formula  symmetry  functional  result
tetragonal PdK2Br4  P4/mmm  r2SCAN+rVV10  C11 33.4 GPa; C12 5.7 GPa; C13 8.0 GPa; C33 24.9 GPa; C44 8.0 GPa; C66 6.1 GPa
orthorhombic NbBa5N5  Pbcm  r²SCAN  C44 21.2 GPa; C55 25.6 GPa; C66 17.2 GPa
BaCuF5  C2/m  r²SCAN  C11 79.9 GPa; C12 17.5 GPa; C13 31.4 GPa; C22 157 GPa; C23 54.7 GPa; C33 112 GPa
monoclinic Zn5Co2Zr4  P2/m  r²SCAN  C44 48.6 GPa; C55 43.9 GPa; C66 28.1 GPa; C15 -2.9 GPa; C25 -9.9 GPa; C35 8.7 GPa
WMoTeSe3  P3m1  r2SCAN+rVV10  C11 180 GPa; C12 40.2 GPa; C13 11.3 GPa; C33 47.8 GPa; C44 16.5 GPa; C14 0.0 GPa
monoclinic Al2SrGeO6  C2/c  r²SCAN  C46 13.2 GPa
orthorhombic W6NbTa5  Immm  r²SCAN  C44 63.1 GPa; C55 90.5 GPa; C66 62.7 GPa
monoclinic CdCsAsS3  P2_1/c  r2SCAN+rVV10  C46 -0.6 GPa
MgAl2S4  R-3m  r2SCAN+rVV10  C11 118 GPa; C12 42.8 GPa; C13 14.6 GPa; C33 50.4 GPa; C44 13.2 GPa; C14 -2.0 GPa
rhombohedral PtTe  R-3m  r2SCAN+rVV10  C11 146 GPa; C12 72.3 GPa; C13 43.6 GPa; C33 67.2 GPa; C44 28.4 GPa; C14 14.6 GPa
monoclinic AgPdLa2  P2_1/m  r²SCAN  C44 16.1 GPa; C55 6.7 GPa; C66 18.8 GPa; C15 4.4 GPa; C25 4.7 GPa; C35 -0.5 GPa
Zr5FeBi3  P-62m  r²SCAN  C11 189 GPa; C12 74.2 GPa; C13 53.3 GPa; C33 217 GPa; C44 52.6 GPa
tetragonal NiCr2V3  P4/mmm  r²SCAN  C11 264 GPa; C12 94.5 GPa; C13 86.7 GPa; C33 275 GPa; C44 55.0 GPa; C66 68.5 GPa
monoclinic Bi4HfScCa2  P2/m  r2SCAN+rVV10  C44 40.1 GPa; C55 39.4 GPa; C66 27.4 GPa; C15 -18.4 GPa; C25 18.5 GPa; C35 -0.4 GPa
Y4CSe3  I4/mmm  r²SCAN  C11 213 GPa; C12 26.5 GPa; C13 29.7 GPa; C33 176 GPa; C44 40.4 GPa; C66 44.2 GPa
monoclinic AuIrSr3  C2/m  r²SCAN  C44 14.4 GPa; C55 11.0 GPa; C66 1.4 GPa; C15 -5.9 GPa; C25 -2.1 GPa; C35 -4.8 GPa
orthorhombic Ru2LaB6  Immm  r²SCAN  C44 130 GPa; C55 144 GPa; C66 176 GPa
monoclinic FeCsI4  P2_1/c  r2SCAN+U+rVV10  C11 18.8 GPa; C12 5.5 GPa; C13 6.5 GPa; C22 20.6 GPa; C23 7.1 GPa; C33 19.5 GPa
orthorhombic Sn7CoLa3  Amm2  r²SCAN  C44 33.1 GPa; C55 30.4 GPa; C66 51.7 GPa
KNiP3O9  R3  r2SCAN+U  C11 91.7 GPa; C12 31.6 GPa; C13 8.4 GPa; C33 89.6 GPa; C44 39.9 GPa; C14 1.0 GPa
MgCu2In  Fm-3m  r²SCAN  C11 118 GPa; C12 82.2 GPa; C44 77.5 GPa
SrIrGa4  Pmma  r²SCAN  C44 56.8 GPa; C55 24.6 GPa; C66 62.5 GPa
rhombohedral Cr3AlMn2S8  R-3m  r²SCAN  C11 147 GPa; C12 66.2 GPa; C13 55.3 GPa; C33 154 GPa; C44 34.5 GPa; C14 9.5 GPa
cubic AlPd12Y4  Im-3m  r²SCAN  C11 197 GPa; C12 108 GPa; C44 45.3 GPa